Calculated properties

- SrCaGa4O8 in Imm2, neutral strontium on the gallium site, 28-atom cell: r2SCAN+rVV10 M_tot per cell 1 μB, maximum atom-resolved spin moment 0.649 μB
- Ge5S2Se2Te(010) slab in Cm, 3.9 Å film: HISS+SOC electron affinity 3.76 eV
- Ta5Fe(110) slab in P4/mmm, 9.0 Å film: HISS work function 4.77 eV
- RbKPtTe2 in Imm2: HISS bulk modulus 25 GPa
- BaNbRhAs2(100) slab in I-4m2, 6.1 Å film: WC mean density of states in a window of roughly ±0.2 eV centred on E_F 0.692 states/eV per atom
- ScAg2GaS4 in I-4, substitutional lead impurity at the gallium site, 1 in 5: DFT (LDA) M_tot per cell 0.962 μB, maximum atom-resolved spin moment 0.088 μB
- Na4UO5(001) slab in I4/m, 9.2 Å film: N12 IP 3.92 eV
- Fe6Co5Ni, (10-10) film, about 10 Å thick ({211} on the underlying cubic axes), with Ru for the outermost Fe: DFT-HSE06 (remark: doubtful: the cells may differ in a second way, such as a distortion that only some of them made, so their differences needn't come from the stated change) work function 4.14 eV
- CrMn3Te8 in R-3m, freestanding sheet, 1 layer: rVV10 magnetization M 0.92 μ_B/atom
- RuRhCo(110) slab in I4mm, 9.3 Å film: BEEF-vdW magnetization M 0.44 μ_B/atom
- MgHg3Zn2S6 in Cm, Sb substituting for Zn (site 1 of 2), 1 in 6: DFT-r2SCAN unit-cell parameter a 15.00 Å, lattice parameter b 4.131 Å, cell length c 9.506 Å, average distance from the dopant site to its 4 nearest neighbors 2.665 Å, ΔV/V (per-atom volumes) 2.490 %
- CrPt5 in Cmmm, (010) surface, 17.5 Å film: DFT-HSE06 (remark: doubtful: it includes the strain energy of another functional's geometry) surface energy 1.83 J/m²